Calculations on a neutral O vacancy in Rb₂Zn₂OS₂ in C2/m (28-atom cell, chemical potentials of the pure elements) with optB88-vdW (remark: doubtful: it includes the strain energy of another functional's geometry) yield a formation energy E_f of 4.46 eV.
Calculations on a neutral Se vacancy in BaYAgS₂Se in Cmcm (36-atom cell, chemical potentials of the pure elements) with GGA-PBEsol yield a formation energy E_f of 2.35 eV.
Calculations on a neutral Cu vacancy (site 3 of 6) in Ag2Cu3In in P3m1 (48-atom cell, from the pure elements) with r²SCAN yield a formation energy E_f of 0.46 eV.
With SOGGA, we obtain for a neutral Ca-on-Zn antisite in Ca2Pt4ZnSi3 in P-4m2 (40-atom cell, from the pure elements) (remark: doubtful: it includes the strain energy of another functional's geometry) a formation energy E_f of 0.50 eV.
Calculations on neutral antisite Ta on the Bi sublattice in Ba₂BiTaO₆ in R-3 (40-atom cell, chemical potentials of the pure elements) with MACE-MPA-0 (machine-learned potential) yield a formation energy E_f of -2.77 eV.
With TM, we obtain for neutral antisite Ta on the Nb sublattice (site 2 of 5) in TaNb₁₄Sn in P4/mmm (32-atom cell, chemical potentials of the pure elements) (remark: doubtful: it includes the strain energy of another functional's geometry) a formation energy E_f of 0.07 eV.
Calculations on a neutral S vacancy (site 4 of 5) in Cd₈S₅Te₃ in Cm (32-atom cell, chemical potentials of the pure elements) with rev-vdW-DF2 (remark: doubtful: it includes the strain energy of another functional's geometry) yield a formation energy E_f of 2.65 eV.
Calculations on a neutral Ag vacancy (14-fold site) in LaAg6Al2 in P4/mmm (36-atom cell, from the pure elements) with GGA-PBEsol yield a formation energy E_f of 1.03 eV.
Calculations on a neutral Te vacancy (site 1 of 2) in Y₈CGe₃Te₄ in R-3m (32-atom cell, chemical potentials of the pure elements) with MACE-MPA-0 (machine-learned potential) yield a formation energy E_f of 2.87 eV.
With rev-vdW-DF2, we obtain for a neutral Ag interstitial in SrAg6Zn6 in C2/m (26-atom cell, from the pure elements) (remark: doubtful: it includes the strain energy of another functional's geometry) a formation energy E_f of 2.01 eV.
With r²SCAN, we obtain for a neutral Yb vacancy in C15 YbNi₂ (Ni-rich case, periodic cell with 24 atoms) (remark: doubtful) a formation energy E_f of 0.73 eV.
With PET-MAD-S 1.6 (machine-learned potential), we obtain for neutral antisite Cu on the Ga sublattice in LaCu₂Ga₃ in P6/mmm (36-atom cell, chemical potentials of the pure elements) a formation energy E_f of 0.15 eV.
Calculations on neutral antisite Cu on the Zr sublattice in ZrAuCu₄ in F-43m (24-atom cell, chemical potentials of the pure elements) with AM05 (remark: doubtful: it includes the strain energy of another functional's geometry) yield a formation energy E_f of 2.71 eV.
Calculations on the neutral S self-interstitial in SrCaY₄S₈ in R3m (28-atom cell, chemical potentials of the pure elements) with r2SCAN+rVV10 yield a formation energy E_f of 0.30 eV.
With BLYP, we obtain for a neutral Sc vacancy in Sc2TiZnN in P4/mmm (30-atom cell, from the pure elements) (remark: doubtful: it includes the strain energy of another functional's geometry) a formation energy E_f of 2.53 eV.
Calculations on a neutral H interstitial defect in TiTaW₂ in P4mm (32-atom cell, chemical potentials of the pure elements) with r2SCAN+SOC (remark: doubtful: it includes the strain energy of another functional's geometry) yield a formation energy E_f of -0.65 eV.
Calculations on a neutral B interstitial defect in LaRhSn₃ in I4mm (25-atom cell, chemical potentials of the pure elements) with r²SCAN yield a formation energy E_f of 2.10 eV.
With MACE-MPA-0+D3(BJ) (machine-learned potential), we obtain for a neutral Se vacancy (site 2 of 7) in HfSn₃SSe₇ in P3m1 (36-atom cell, chemical potentials of the pure elements) a formation energy E_f of 3.22 eV.
With SevenNet-l3i5 (machine-learned potential), we obtain for neutral antisite In on the Sb sublattice in In₄PAsSb₂ in P-4m2 (32-atom cell, chemical potentials of the pure elements) a formation energy E_f of 0.98 eV.
With r2SCAN+D3(BJ)+SOC, we obtain for neutral antisite Au on the Zr sublattice (13-fold site) in Zr₆AuSn₂ in P31m (27-atom cell, chemical potentials of the pure elements) (remark: doubtful: it includes the strain energy of another functional's geometry) a formation energy E_f of 1.48 eV.
With DFT-LDA, we obtain for neutral antisite Cu on the S sublattice (6-fold site) in Nb₂CuCS₂ in P3m1 (24-atom cell, chemical potentials of the pure elements) a formation energy E_f of 2.98 eV.
With PBEsol+D3(BJ), we obtain for a neutral In vacancy (next to 1 N) in In₃NP₂ in P3m1 (+0.8% equibiaxial strain in (0001) ∥ cubic {111}, supercell size: 24 atoms, pure elemental reservoirs) (remark: doubtful: it includes the strain energy of another functional's geometry) a formation energy E_f of 4.06 eV.
Calculations on neutral antisite As on the In sublattice (site 6 of 6) in In₆P₂As₃Sb in P1 (24-atom cell, chemical potentials of the pure elements) with HSE (remark: doubtful: it includes the strain energy of another functional's geometry) yield a formation energy E_f of 2.04 eV.
With N12, we obtain for a neutral O interstitial in CsRb2IrO4 in I-4m2 (32-atom cell, from the pure elements) (remark: doubtful: it includes the strain energy of another functional's geometry) a formation energy E_f of -0.40 eV.
Calculations on a neutral Ga vacancy in BaGa₂O₄ in Ama2 (42-atom cell, chemical potentials of the pure elements) with PET-OMat-S (machine-learned potential) yield a formation energy E_f of 7.62 eV.
With GGA-PBEsol, we obtain for a neutral Se vacancy (site 3 of 3) in Cd₂Hg₂Se₃Te in P1 (32-atom cell, chemical potentials of the pure elements) a formation energy E_f of 1.52 eV.
Calculations on a neutral Si vacancy in Ti₃Cr₂Si₃ in P6₃/mcm (32-atom cell, chemical potentials of the pure elements) with WC (remark: doubtful: it includes the strain energy of another functional's geometry) yield a formation energy E_f of 3.60 eV.
Calculations on a neutral Ga vacancy (site 2 of 2) in InGa4AlSb6 in Cm (36-atom cell, from the pure elements) with HSE (remark: doubtful: it includes the strain energy of another functional's geometry) yield a formation energy E_f of 2.82 eV.
Calculations on a neutral Sn vacancy in Pd₃Sn₂S₂ in I2₁3 (28-atom cell, chemical potentials of the pure elements) with GGA-PBEsol (remark: doubtful: this method may have relaxed the cell to another structure than the given one) yield a formation energy E_f of 1.57 eV.
With r²SCAN, we obtain for a neutral Y vacancy in Mg3Y3PtCuZn in P3 (27-atom cell, from the pure elements) a formation energy E_f of 2.94 eV.
With rMS-RPBEl, we obtain for the neutral Tc self-interstitial in CsTcCl₆ in R-3m (32-atom cell, chemical potentials of the pure elements) (remark: doubtful: it includes the strain energy of another functional's geometry) a formation energy E_f of 2.22 eV.
Calculations on a neutral N vacancy (site 1 of 2) in YTaN2O in Pmc21 (40-atom cell, from the pure elements) with TM (remark: doubtful: it includes the strain energy of another functional's geometry) yield a formation energy E_f of 3.21 eV.